First-principles data

## N interstitial near the SiO2/Si3N4 interface, 3.1 Å deep in a-Si3N4 from interface 1, 1 N + 2 Si bonded in charge state +1, 3 Si bonded in charge state -3
hybrid DFT (HSE06) results
remark: one site in one model; this method missed its lab check
isotropic N-14 hyperfine coupling constant of the atom with the largest spin density, charge state 0: 26.2 MHz